DFT results

r2SCAN+rVV10 gives a wurtzite Al0.67Sc0.33N(0001) capacitor with short-circuited Al(111) electrodes (8 cation planes thick, ordered alloy with zigzag chains of the rarer cation, fcc Al strained to fit the film, abrupt single-domain model, with 1/3 H added for each outermost cation at its top interface, polarized away from the top interface, at the interface that the polarization points away from) (remark: not checked against measurements; an electrode reconstructed) a H(film)–Al(electrode) contacts per unit interface area of 10.9 per nm², a minimum d(H–Al) across the interface (film H, electrode Al) of 1.76 angstrom, a ⟨d⟩ of H(film)–Al(electrode) contacts of 1.79 angstrom, a N(film)–Al(electrode) contacts per unit interface area of 10.9 per nm², a minimum d(N–Al) across the interface (film N, electrode Al) of 1.91 angstrom and a ⟨d⟩ of N(film)–Al(electrode) contacts of 1.92 angstrom.